Within r2SCAN, a neutral Ta-on-Bi antisite in rhombohedral TaBiBa<sub>2</sub>O<sub>6</sub> (40-atom cell, from the pure elements) is found to have an E<sub>f</sub> of -1.94 eV.
Within PET-OMat-S (machine-learned potential), a neutral In-on-Ni antisite in InNiSn (space group F-43m) (24-atom cell, from the pure elements) is found to have an E<sub>f</sub> of 1.82 eV.
A neutral Ni-on-Ir antisite in Al<sub>4</sub>NiIrRu<sub>4</sub> (space group P4mm) (40-atom cell, from the pure elements) was studied in TM (remark: doubtful: it includes the strain energy of another functional's geometry), where its E<sub>f</sub> equals 0.15 eV.
Within HSE06, a neutral vacancy on the In sublattice in AlGa<sub>3</sub>In<sub>4</sub>Se<sub>8</sub> (space group P-42m) (32-atom cell, from the pure elements) (remark: doubtful: it includes the strain energy of another functional's geometry) is found to have an E<sub>f</sub> of 1.10 eV.
A neutral vacancy on the Zr sublattice in Ga<sub>6</sub>ZrMg (space group P4/mmm) (32-atom cell, from the pure elements) was studied in PET-MAD-S 1.6 (machine-learned potential), where its E<sub>f</sub> equals 2.59 eV.
Within HSE06, a neutral Bi vacancy in YBiO2F2 (space group P-4m2) (24-atom cell, from the pure elements) (remark: doubtful: it includes the strain energy of another functional's geometry) is found to have an E<sub>f</sub> of 4.00 eV.
A neutral vacancy on the Ba sublattice in BiMgBa<sub>2</sub>O<sub>6</sub> (space group Fm-3m) (30-atom cell, from the pure elements) was studied in PBEsol, where its E<sub>f</sub> equals 9.67 eV.
A neutral vacancy on the Si sublattice (next to 2 Ge, 4 Mo, 4 Ru and 4 Si) in Ru<sub>3</sub>Mo<sub>2</sub>Si<sub>3</sub>Ge<sub>2</sub> (space group P2/m) (30-atom cell, from the pure elements) was studied in r2SCAN+SOC (remark: doubtful: it includes the strain energy of another functional's geometry), where its E<sub>f</sub> equals 1.66 eV.
A neutral Ga-on-Sb antisite (next to 4 Ga) in GaAlAsSb (space group P3m1) (36-atom cell, from the pure elements) was studied in AM05 (remark: doubtful: it includes the strain energy of another functional's geometry), where its E<sub>f</sub> equals 0.98 eV.
Within r2SCAN, a neutral Co vacancy in NbCo2Cu (space group Fm-3m) (32-atom cell, from the pure elements) is found to have an E<sub>f</sub> of 0.92 eV.
Neutral B in an interstitial position in Mo<sub>3</sub>W<sub>2</sub>Ta<sub>3</sub> (space group R-3m) (32-atom cell, from the pure elements) was studied in HSE06 (remark: doubtful: it includes the strain energy of another functional's geometry), where its E<sub>f</sub> equals 0.91 eV.
A neutral vacancy on the Sr sublattice (next to 4 Cu and 10 Sn) in Sn<sub>7</sub>Cu<sub>2</sub>Sr<sub>3</sub> (space group P2/m) (24-atom cell, from the pure elements) was studied in r2SCAN+D3(BJ)-ATM+SOC (remark: doubtful: it includes the strain energy of another functional's geometry), where its E<sub>f</sub> equals 3.21 eV.
A neutral vacancy on the S sublattice (site 1 of 3) in Sn<sub>4</sub>S<sub>3</sub>Se<sub>4</sub>Te (space group Pm) (24-atom cell, from the pure elements) was studied in r2SCAN+D3(BJ), where its E<sub>f</sub> equals 1.71 eV.
A neutral Zr-on-Zn antisite in Zr3PdZn2 (space group P4/mmm) (24-atom cell, from the pure elements) was studied in MACE-MPA-0 (machine-learned potential), where its E<sub>f</sub> equals 1.03 eV.
A neutral vacancy on the Bi sublattice in BiSrAs (space group Cmcm) (30-atom cell, from the pure elements) was studied in PBEsol (remark: doubtful), where its E<sub>f</sub> equals 0.76 eV.
A neutral Ni-on-Al antisite (site 4 of 7) in Al<sub>7</sub>Ni<sub>3</sub>CoRh<sub>3</sub> (space group P1) (28-atom cell, from the pure elements) was studied in HSE06 (remark: doubtful: it includes the strain energy of another functional's geometry), where its E<sub>f</sub> equals 1.73 eV.
Within HSE06, a neutral Zn vacancy (site 6 of 6) in Zn6S2SeTe3 (space group Cm) (36-atom cell, from the pure elements) (remark: doubtful: it includes the strain energy of another functional's geometry) is found to have an E<sub>f</sub> of 3.00 eV.
A neutral vacancy on the S sublattice in SnAg<sub>2</sub>RaS<sub>4</sub> (space group I222) (32-atom cell, from the pure elements) was studied in PBEsol, where its E<sub>f</sub> equals 1.44 eV.
Within r2SCAN, a neutral N interstitial in Ca2IrPt3Si4 (space group P-4m2) (30-atom cell, from the pure elements) is found to have an E<sub>f</sub> of 0.99 eV.
Within PET-OMat-S (machine-learned potential), a neutral vacancy on the Y sublattice in YLaSeS (space group R3m) (28-atom cell, from the pure elements) is found to have an E<sub>f</sub> of 1.70 eV.
A neutral vacancy on the Zr sublattice (site 1 of 5) in Al<sub>3</sub>Zr<sub>12</sub>Hf (space group P4/mmm) (32-atom cell, from the pure elements) was studied in MACE-MPA-0 (machine-learned potential), where its E<sub>f</sub> equals 2.57 eV.
Within HSE06, neutral H in an interstitial position in CrLaP<sub>2</sub>O<sub>8</sub> (space group P-3) (36-atom cell, from the pure elements) is found to have an E<sub>f</sub> of 1.31 eV.
Within rVV10, a neutral Se vacancy (site 1 of 3) in Hf4ZrSe10 (space group C2/m) (45-atom cell, from the pure elements) (remark: doubtful) is found to have an E<sub>f</sub> of 2.94 eV.
Within r2SCAN, a neutral vacancy on the N sublattice (next to 2 Cr and 4 Ti) in CrTi<sub>4</sub>CN<sub>4</sub> (space group C2/m) (30-atom cell, from the pure elements) (remark: not the ground state; doubtful: it includes the strain energy of another functional's geometry) is found to have an E<sub>f</sub> of 2.74 eV.